| Compound | Space group | System | Method | Remark | Result |
|---|---|---|---|---|---|
| B2 IrAl | Pm-3m | - | r2SCAN meta-GGA | - | density of states within about 0.4 eV of the Fermi energy 0.308 states/eV per atom |
| MgMnW2O8 | P-1 | 2 + 2 superlattice | HSE06 hybrid DFT | not the ground state | net magnetic moment μ 0.42 μB/atom |
| Ta2Si3 | C2/m | - | r2SCAN meta-GGA | - | volume per atom 15.0 Å³/atom |
| SrPt2Ge | R-3m | - | r2SCAN meta-GGA | - | theoretical density 10.35 g/cc; average nearest-neighbour interatomic distance 2.732 Å; lattice parameter a 4.351 Å; c-axis lattice parameter 16.16 Å; average distance d_avg from Pt to the 6 nearest atoms 2.647 Å |